V5Cr4Ni (space group P4/mmm), (110) surface, 6.1 Å film by PBEsol → N(E) within ~0.2 eV of EF 1.331 states/eV per atom
CsInBr3 (space group R-3), Al substituting for In (site 1 of 2), 1 in 6 by MACE-MPA-0 (machine-learned potential) → substitutional energy -0.83 eV
Al3 As2 Ga3 Sb4 (space group Pmm2) by r2SCAN → unit cell dimension a 4.238 Å, lattice parameter b 12.75 Å, c-axis length 5.983 Å
ZrPd3Hg4 (space group I4/mmm) by MACE-MPA-0 (machine-learned potential) → volume 19.2 A^3/atom
Mn1 Ni1 Sn1 (space group F-43m), (110) face, 4.1-Å-thick slab by r2SCAN → surface energy 1.33 J m⁻²
Au2 Pd2 W1 (space group Cm) by MACE-MPA-0 (machine-learned potential) → volume 16.1 A^3/atom
tolbachite (copper dichloride), nanosheet, 3L by r2SCAN+D3(BJ) → CBM depth below vacuum 6.39 eV
Co2 Cr1 Zn2 (space group I4/mmm), titanium at the chromium position, site fraction 1/5 by HSE06 (remark: doubtful: the cells may differ in a second way, such as a distortion that only some of them made, so their differences needn't come from the stated change) → N(E) within ~0.4 eV of EF 0.300 states/eV per atom
C1 Hf1 N3 Zr3 (space group P4mm), (110) face, 9.1-Å-thick slab by r2SCAN → N(E) within ~0.2 eV of EF 0.269 states/eV per atom
Ti4IrCo (space group P4/mmm), Mg substituting for Ti (next to 4 Co, 1 Ir and 9 Ti), 1 in 16 by HSE06 → N(E) within ~0.4 eV of EF 0.462 states/eV per atom, near-EF spin polarization 7.95 %, total spin moment ms of the cell 5.296 Bohr magnetons, largest on-site spin moment 1.643 Bohr magnetons
As2 N1 Ru2 Sr2 (space group C2/m), germanium at the arsenic position, site fraction 1/8 by HSE06 (remark: doubtful: it includes the strain energy of another functional's geometry) → substitutional energy 0.55 eV
Au1 Ti4 Zn1 (space group P4/mmm) by r2SCAN+SOC → N(E) within ~0.2 eV of EF 0.629 states/eV per atom